Calculated properties

Crystal  Case  Functional  Bader charge of the reacting Ti atom at the transition state [e]  Bader charge of the reacting W atom at the transition state [e]  Bader charge of the reacting F atom at the transition state [e]
pristine (100) surface of TiN  reaction WF6 → WF5* + F* at a full inhibitor layer of bis(dimethylamino)dimethylsilane (bound by SiMe2(NMe2)2 → SiC4H12N* + C2H6N*; 1.1 per nm²), supercell area of 1.78 nm²  r2SCAN+rVV10  1.86  2.40  -0.75